First-principles data

Task: estimate the PBEsol result for the band of the O-H stretch of hydrogen-bonded OH bonded to Si (the lower in wavenumber of 2 such; one mode per cell) at the reacting site after the step O-H* + Hf(OiPr)4 → O-Hf(OiPr)3* + iPrOH on α-cristobalite SiO2(101) with a single-silanol density of 4.9 nm⁻² (1.6 nm² surface cell) (remark: such values missed their lab check in r2SCAN+rVV10; another conformer than in r2SCAN+rVV10; the product may have lower forms).
Answer: wave number (harmonic) 2933 1/cm